formula  space group  theory  result
Zr6IrIn2  P-62m  r2SCAN  resistivity times mean free path along worst axis 26.2 ×10⁻¹⁶ Ω m²; spin polarisation of current 17 %
MgAu$_2$Bi  P4/mmm  r2SCAN  resistivity times mean free path along worst axis 13.6 ×10⁻¹⁶ Ω m²
Sc2CoSn2  I41/amd  r2SCAN  resistivity times mean free path along worst axis 60.4 ×10⁻¹⁶ Ω m²; spin polarisation of current 99 %
MnFe3  P-6m2  r2SCAN  resistivity times mean free path along worst axis 8.45 ×10⁻¹⁶ Ω m²; spin polarisation of current 65 %
CaLa$_2$Pt$_4$Ge$_3$  P$\bar{4}$m2  r2SCAN  resistivity times mean free path along worst axis 24.5 ×10⁻¹⁶ Ω m²
LaNiGa  Pnma  r2SCAN  resistivity times mean free path along worst axis 27.4 ×10⁻¹⁶ Ω m²
Y2Ir3Al  R-3m  r2SCAN  resistivity times mean free path along worst axis 20.7 ×10⁻¹⁶ Ω m²
CaY2Mg9  R-3m  r2SCAN  resistivity times mean free path along worst axis 18.7 ×10⁻¹⁶ Ω m²; spin polarisation of current -16 %